| Crystal | Space group | System | Functional | Remark | Result |
|---|---|---|---|---|---|
| hydrogen interstitial (H_i) in the vicinity of the Al₂O₃–4H-SiC(0001) interface | - | 4.9 Å into the amorphous Al2O3 from interface 1, the Si face, (0001), of 4H-SiC against Al2O3, bonded to 1 O at charge +1, bonded to 2 Al at charge -1 | HSE06 | one site in one model; its depth differs with its charge; this method missed its lab check | +1/-1 CTL referenced to the 4H-SiC VBM 1.94 eV; +1/-1 ionization level below the CBM of 4H-SiC 1.20 eV; E(+1/-1) − E_V, with E_V of amorphous Al₂O₃ 4.00 eV; E_CBM(a-Al₂O₃) − ε(+1/-1) 1.44 eV |
| MnP-type PdSi(010) under a thin melt-quenched TiN layer | - | layer of 44 atoms per nm², mean of 2 samples, 137 Å² surface cell | PBEsol + Boltzmann transport | the same calculation in r2SCAN missed its lab check on pure metals; a learned potential made the layer; so thin a layer can crystallize, which makes the result depend on the cell; a lower electronic state was found but not used | complement of the specularity parameter, 1 - p (0 for specular scattering) 0.909; (ρ_film − ρ_0)·t/2 for a thick film with two identical surfaces, averaged over current directions 21.27 μΩ cm nm; excess resistivity × film thickness per surface, thick-film limit, for current flow along [100] 15.60 μΩ cm nm; excess resistivity × film thickness per surface, thick-film limit, for current flow along [001] 26.97 μΩ cm nm |
| atomic H adsorbed on InP(100)-(2×2), ending in P dimers with one H each | - | coverage 0.72 per nm² | rev-vdW-DF2//r2SCAN+rVV10 | not checked against measurements; a self-trapped state could be lower; the gap nearly closes, so it's sensitive to the cell and method | adsorption energy, defined as E(adsorbate/surface) − E(surface) − E(free adsorbate) -1.93 eV; E_ads (vs. ½ H₂) 0.50 eV |
| gas-phase reaction SnMe4 → SnMe3 + Me | - | - | PBE0-D3(BJ) | - | ΔH_diss(298 K) of the bond 284.9 kJ mol⁻¹; ΔrS(298 K, 1 bar) 166 J/(mol K) |
| dissociative electron ionisation of isolated MnH(CO)₂ (products: MnH(CO), CO⁺, 2 e⁻) | - | - | ωB97M-V//ωB97X-D3(BJ) | not checked against measurements; a ground state's spin is unsure | minimum energy thermochemically required for the reaction at 0 K 14.83 eV |
| indium gallium zinc oxide | R3m | Zn-site La | r2SCAN | - | La–O nearest-neighbour bond length for charge +1 2.19 Å; magnitude of the La displacement from its lattice site for defect charge +1 0.14 Å |
| gaseous AsH2(NHtBu) | - | name: (tert-butylamino)arsine | CCSD(T)//ωB97X-D3(BJ) | not checked against measurements | vertical IE 8.80 eV |
| 3C-silicon carbide | - | C-site Gd, μ_i = μ_i(pure element) for every species | HSE06 | a lower state may be missing; the guest's 4f shell is frozen; not checked against measurements | E_f(q = +1, E_F = E_VBM) 8.73 eV; E_f(q = 0, E_F = E_VBM) 10.55 eV |
| tungsten carbide | P6̄m2 | isolated [101̄0] nanowire with a diameter of 0.83 nm, made, 26 atoms per unit cell, composition W₁₃C₁₃ | PBEsol on rescaled r2SCAN geometries | - | DOS at E_F 0.419 states/(eV atom) |
| amorphous indium gallium zinc oxide with an atomic ratio of In:Ga:Zn = 5:1:6 | - | O atom (bonded to 3 In and 1 Zn at 1.94 to 2.29 Å), defect-free quenched configuration #1 | r2SCAN with semicore states | such values missed their lab check; a learned potential made the glass | ¹⁷O quadrupolar coupling constant C_Q 2.02 MHz |
| gas-phase reaction W(NtBu)2(OiPr)2 → W(NtBu)2(OH)(OiPr) + propene | - | - | PBE0-D3(BJ) | not checked against measurements | 298 K reaction enthalpy 81.6 kJ mol⁻¹; ΔrS(298 K, 1 bar) 189 J/(mol K) |
| amorphous indium gallium zinc oxide with an atomic ratio of In:Ga:Zn = 1:3:2 | - | O atom (neighbours Zn at 2.00 Å (which has 5 O), Ga at 2.00 Å (5 O), Zn at 2.01 Å (4 O), Zn at 2.04 Å (5 O)), defect-free, quenched sample 4, rearranged to a lower-energy structure, broadened by 1 eV, energy axis aligned to the experimental ZnO peak | LAK with a full core hole on r2SCAN geometries | not checked against measurements; a learned potential made the glass | O K-edge XAS peak cross-section (1st of 3 peaks) 0.98 Mb; O K-edge XAS peak cross-section (peak 2 of 3) 0.75 Mb; O K-edge XAS peak height (absolute cross section, 3rd of 3 peaks) 0.93 Mb |
| HF adsorbed on hydroxylated bixbyite In2O3(111), with 3.4 bridging OH per nm² | - | coverage 0.56 per nm², reacted: split into F (on In) and H (on O), 1 F-H bond opened | HSE06-D3//r2SCAN+rVV10 | not checked against measurements; other products may be lower | reaction energy for chemisorption from the gas, with reaction at the surface (negative = exothermic) -1.48 eV |
| hexafluoroacetylacetone (enol) adsorbed on hydroxylated monoclinic HfO2(-111), with 2.3 terminal OH and 2.3 bridging OH per nm² | - | coverage 0.76 per nm², intact | r2SCAN+rVV10 | at best metastable, as a reacted form is lower in r2SCAN+rVV10; a bond of the surface opens | shortest bond from adsorbate F to surface Hf 2.49 Å; shortest bond from adsorbate O to surface Hf 2.11 Å; shortest bond from adsorbate C to surface O 1.38 Å; shortest O-H···O hydrogen bond length, from surface H to acceptor O 1.80 Å; largest change in C-C bond length on adsorption 0.142 Å; largest C-O bond length change upon adsorption 0.126 Å |
| BaCeO₃ with the perovskite structure | - | Pnma cell relaxed at zero pressure then held fixed, pseudocubic frame with a ≤ b ≤ c, single-domain state at 0 K | PBEsol | not checked against measurements | large-signal permittivity along a over ±1 MV/cm 28.6; electric-field-induced polarisation in the a direction at 1 MV/cm 2.44 μC/cm²; capacitive energy density at an a-axis electric field of 1 MV/cm 1.23 J/cm³ |
| CHCHCH_ads → CHCHC_ads + H_ads on aluminum-terminated RuAl(100) | - | - | optB88-vdW//rev-vdW-DF2 | not checked against measurements | Δ_rE for separately adsorbed species 0.78 eV |